{"formula": "amorphous HfO2 surface bearing 6.7 OH groups per nm²", "case": "reaction C4H7O2* + H2O → nPrCOOH + OH* at a full inhibitor layer of butanoic acid (bound by nPrCOOH + OH* → C4H7O2* + H2O; 5.0 per nm²), 10 Pa gas pressure, 1.19 nm² cell", "xc": "transition-state theory on rev-vdW-DF2//r2SCAN+rVV10", "remark": "r2SCAN+rVV10 missed its lab check on layers' densities and losses; one patch of a glass that a learned potential made; the products lie above the transition state; the saddle covers only an earlier part of the step; the saddle may be that of another motion; the top comes before the co-reactant splits; with estimated vibrations", "log10 of the reaction probability per impingement at T = 250 °C": -8.3}
{"formula": "amorphous SiO2 surface bearing 4.1 OH groups per nm²", "case": "reaction O-[C3H9Si]* + GaMe3 → O-GaMe2* + [C3H9Si]Me (GaMe3 = trimethylgallium) at a full inhibitor layer of (dimethylamino)trimethylsilane (bound by SiMe3(NMe2) + H* → SiC3H9* + C2H7N; 2.8 per nm²), less one molecule per cell,, 10 Pa gas pressure, 1.45 nm² cell", "xc": "transition-state theory on rev-vdW-DF2//r2SCAN+rVV10", "remark": "not checked against measurements; includes a rearrangement of the surface; one patch of a glass that a learned potential made; the slab has a lower form; with estimated vibrations", "base-10 logarithm of the per-site net rate in s⁻¹ at 150 °C, assuming no competing reactions": -22.9, "base-10 logarithm of the per-site net rate in s⁻¹ at 250 °C, assuming no competing reactions": -18.9, "base-10 logarithm of the per-site net rate in s⁻¹ at 350 °C, assuming no competing reactions": -16.2}
{"formula": "ruthenium (0001) with 100% of its fcc hollows filled by adsorbed H", "case": "reaction Ru(tmm)(CO)3 → Ru(tmm)(CO)2* + CO* (Ru(tmm)(CO)3 = tricarbonyl(trimethylenemethane)ruthenium), 10 Pa gas pressure, 1.01 nm² cell", "xc": "transition-state theory on rev-vdW-DF2//r2SCAN+rVV10", "remark": "this method missed its lab check on sticking probabilities; another reaction may be faster; the product can fall back, so it assumes a further step that takes 1 s", "base-10 logarithm of the per-site net rate in s⁻¹ at 150 °C, assuming no competing reactions": -13.7, "base-10 logarithm of the per-site net rate in s⁻¹ at 250 °C, assuming no competing reactions": -13.6, "base-10 logarithm of the per-site net rate in s⁻¹ at 350 °C, assuming no competing reactions": -13.6, "base-10 logarithm of the per-site net rate in s⁻¹ at 450 °C, assuming no competing reactions": -13.6}
{"formula": "amorphous Si3N4 bearing 4.3 fluorine atoms and 4.3 NH groups per square nanometer", "case": "tetrakis(tert-butoxo)hafnium adsorbed, simulation cell cross-section 1.16 nm²", "xc": "transition-state theory on rev-vdW-DF2//r2SCAN+rVV10", "remark": "not checked against measurements; crowded by its periodic images; one patch of a glass that a learned potential made; the slab has a lower form", "molecular desorption activation energy from the local Arrhenius slope at 250 °C [eV]": 0.98, "log10 of the first-order rate constant for molecular desorption in s⁻¹ at 150 °C": 8.9, "log10 of the first-order rate constant for molecular desorption in s⁻¹ at 250 °C": 11.1, "log10 of the first-order rate constant for molecular desorption in s⁻¹ at 350 °C": 12.7}
{"formula": "clean (111) surface of copper", "case": "dicarbonyl(cyclopentadienyl)(ethyl)ruthenium adsorbed on a full inhibitor layer of butanethiol (bound by BuSH → C4H9S* + ½ H2; 6.1 per nm²), simulation cell cross-section 1.48 nm²", "xc": "transition-state theory on optB88-vdW//r2SCAN+rVV10", "remark": "not checked against measurements; with estimated vibrations", "log10 of the first-order rate constant for molecular desorption in s⁻¹ at 150 °C": 12.8}
{"formula": "clean (110) surface of tungsten", "case": "bis(acetylacetonato)dioxomolybdenum adsorbed on a full inhibitor layer of acetic acid (bound by AcOH → C2H3O2* + ½ H2; 7.4 per nm²), less one molecule per cell,, simulation cell cross-section 1.48 nm²", "xc": "optB88-vdW//r2SCAN+rVV10", "remark": "not checked against measurements", "molecular adsorption energy (negative if bound) [eV]": -0.94}
{"formula": "clean TiN(100) surface", "case": "reaction Ru(PhEt)(Et-chd) → Ru(PhEt)* + Et-chd* (Ru(PhEt)(Et-chd) = (1-ethyl-1,4-cyclohexadiene)(ethylbenzene)ruthenium) at a full inhibitor layer of trimethoxy(propyl)silane (bound by Si(nPr)(OMe)3 → SiC5H13O2* + CH3O*; 1.7 per nm²), less one molecule per cell,, 10 Pa gas pressure, 1.78 nm² cell", "xc": "transition-state theory on rev-vdW-DF2//r2SCAN+rVV10", "remark": "not checked against measurements; a by-product's leaving isn't counted; from a constrained structure, not a true saddle; the top may be a constrained point on the way into the layer; with estimated vibrations", "base-10 logarithm of the per-site net rate in s⁻¹ at 150 °C, assuming no competing reactions": -5.0, "base-10 logarithm of the per-site net rate in s⁻¹ at 250 °C, assuming no competing reactions": -4.3, "base-10 logarithm of the per-site net rate in s⁻¹ at 350 °C, assuming no competing reactions": -3.8}
{"formula": "clean (110) surface of molybdenum", "case": "triisobutylaluminium adsorbed on a full inhibitor layer of aniline (bound by aniline → C6H6N* + ½ H2; 2.6 per nm²), less one molecule per cell,, 10 Pa gas pressure, 1.54 nm² cell", "xc": "transition-state theory on r2SCAN+rVV10", "remark": "not checked against measurements; with estimated vibrations", "log10(equilibrium coverage) of the molecularly adsorbed species at 250 °C, as a fraction of sites and with reactions neglected": 0.0}
{"formula": "Si(100)-(2×1), with one H on each dimer atom, carrying the product of Mo(PhEt)2 → Mo(PhEt)* + PhEt (with further changes of bonds)", "case": "H2 adsorbed, simulation cell cross-section 1.18 nm²", "xc": "r2SCAN+rVV10", "remark": "the precursor's own reaction is doubtful", "change in the surface-normal dipole moment per cell on adsorption, positive if its positive end is on the vacuum side [e Å]": 0.00, "zero-point energy (ZPE) contribution to the adsorption energy [eV]": 0.06, "entropy change upon adsorption within the harmonic approximation, T = 250 °C, p = 1 bar [J/(mol K)]": -81}